Crystal & Space group & Method & Result \\
\hline
beta-HfB$_{2}$O$_{5}$ & - & DFT-PBEsol & formation energy per atom -2.90 eV/atom \\
CuInHfSe$_{3}$ & No. 63 & r2SCAN+rVV10 & compression modulus 43 GPa \\
ZrSi$_{2}$O$_{6}$ & No. 162 & hybrid DFT (HSE06) & calculated minimum direct band gap 5.67 eV; calculated E$_{g}$^SOC 5.52 eV \\
LaTh3Al8 & Cmcm & DFT (r2SCAN) & net spin moment 0.00 μB/atom \\